Calculated properties

gaseous AlCl2(NC4H8), name: dichloro(pyrrolidino)aluminium
functional: G0W0@ωB97X-D3(BJ)//ωB97X-D3(BJ)
remark: not checked against measurements
binding energy of the occupied level numbered 14 from the HOMO, degenerate sets counted once: 15.2 eV
binding energy of the occupied level numbered 15 from the HOMO, degenerate sets counted once: 16.5 eV
binding energy of the occupied level numbered 16 from the HOMO, degenerate sets counted once: 17.2 eV
binding energy of the occupied level numbered 17 from the HOMO, degenerate sets counted once: 19.4 eV
binding energy of the occupied level numbered 18 from the HOMO, degenerate sets counted once: 19.6 eV
binding energy of the occupied level numbered 19 from the HOMO, degenerate sets counted once: 23.4 eV